Calculated properties

r2SCAN run on YPdAu2 (space group P4/mmm, #123), (0 0 1) surface plane (remark: perhaps lowered by a distortion) finished: surface energy = 1.04 J/m²
r2SCAN run on Ag2ZnSiTe4 (space group I-4, #82), (0 0 1) surface plane (remark: may be polar) finished: surface energy = 0.42 J/m²